{"compound": "RbLi2ScSb2", "space_group": "P-3m1", "method": "r2SCAN", "remark": "doubtful", "mean electron effective mass [m_e]": 0.26}
{"compound": "Ba2AlTaO6 (barium aluminum tantalum oxide)", "space_group": "Fm-3m", "method": "LDA", "mean electron effective mass [m_e]": 0.81}
{"compound": "CsNO3", "space_group": "R32", "method": "LDA", "mean electron effective mass [m_e]": 1.45}
{"compound": "ReSSe", "space_group": "F-43m", "method": "HISS", "mean electron effective mass [m_e]": 0.43}
{"compound": "LiVSe3 (lithium vanadium selenide)", "space_group": "Cm", "method": "optB88-vdW", "mean electron effective mass [m_e]": 1.63}
{"compound": "NaLiCuPS4", "space_group": "I-4", "method": "PBEsol", "mean electron effective mass [m_e]": 1.33}
{"compound": "NbRhSi (niobium rhodium silicide)", "space_group": "F-43m", "method": "WC", "mean electron effective mass [m_e]": 0.17}
{"compound": "InC3O6H3", "space_group": "R3m", "method": "PBEsol", "mean electron effective mass [m_e]": 0.58}
{"compound": "Au2GaBS4", "space_group": "I-4", "method": "PBEsol+D3(BJ)", "mean electron effective mass [m_e]": 0.13}
{"compound": "Ga4PAs2Sb", "space_group": "P-4m2", "method": "r2SCAN+D3(BJ)", "mean electron effective mass [m_e]": 0.06}
{"compound": "CoPS", "space_group": "Pmn2_1", "method": "TM", "remark": "doubtful: the gap is so narrow that the bands may be inverted", "mean electron effective mass [m_e]": 0.76}
{"compound": "Cs2Cd2SSe2", "space_group": "C2/m", "method": "r2SCAN", "mean electron effective mass [m_e]": 0.26}